Calculated properties

When the (110) surface of TaRu2Al (P4/mmm) (4.4 Å film) is calculated with LDA (remark: doubtful: it includes the strain energy of another functional's geometry), the surface energy is 2.73 J/m². When the (100) facet of Na2 O3 Te1 (Pma2, #28) (10.6 Å slab) is calculated with PET-OMAD-S (machine-learned potential), the surface energy is 0.39 J/m². We ran PBE+D3(BJ) on the (010) facet of indium gallium sulfide (InGaS$_{3}$) (Cm, #8) (7.7 Å slab) (remark: doubtful: it includes the strain energy of another functional's geometry) and found that its surface energy is 0.50 J/m². We ran PET-MAD-S 1.6 (machine-learned potential) on the (010) facet of monoclinic HfO$_{2}$ (7.7 Å slab) and found that its surface energy is 2.81 J/m². We ran MACE-MPA-0 (machine-learned potential) on the (110) facet of zinc blende HgSe (F$\bar{4}$3m, #216) (6.6 Å slab) and found that its surface energy is 0.15 J/m². When the (0001) surface of FeCo2 (P-3m1) (12.3 Å film) is calculated with PET-OMat-S (machine-learned potential), the surface energy is 2.12 J/m². We ran PBEsol on the (010) facet of strontium chloride (SrCl$_{2}$) (Pnnm, #58) (16.6 Å slab) and found that its surface energy is 0.26 J/m². When the (110) facet of La1 O1 S1 (Cmce, #64) (10.7 Å slab) is calculated with SevenNet-0 (machine-learned potential), the surface energy is 0.72 J/m². When the (010) surface of TaNbCN (Pmm2) (11.0 Å film) is calculated with PET-OMat-S (machine-learned potential), the surface energy is 1.09 J/m². When the (010) surface of IrPtGeSi (P21/m) (3.7 Å film) is calculated with PBE, the surface energy is 1.11 J/m². We ran MEAM (force field) on the (111) facet of Pd (9.0 Å slab) and found that its surface energy is 1.43 J/m². Experimentally, Pd (fcc, Fm-3m) has a mean surface energy of 2.1 J/m². When the (0001) facet of hcp Cu (10.3 Å slab) is calculated with EAM (force field), the surface energy is 1.22 J/m². Experimentally, Cu (Fm-3m) has a mean surface energy of 1.65 J/m² (solid-vapour).